Computed values

Crystal, Case, Theory, Remark, Stable charge across the gap of Ge [e]
V_O + 2F defect close to the GeO2/Ge(001) interface, 0.4 Å into the amorphous GeO2 from interface 1, hybrid DFT (HSE06), one site in one model; shallow levels aren't counted, 0.00